Simulation summary

Calculations on an O atom (bonded to 1 Ga and 2 Zn; 3.98 Å from the defect) at an O vacancy holding one H (charge +1; as H on metal; the missing O was bonded to 2 In and 1 Ga; nearest metals Ga at 1.8 Å, In at 2.0 Å, In at 2.4 Å, Zn at 3.2 Å and Zn at 3.3 Å) in amorphous InGaZnO4 (cooled at 3 K/ps) with HSE06 on r2SCAN geometries (remark: such values missed their lab check; a learned potential made the glass) yield a ¹⁷O C_Q of 5.37 MHz.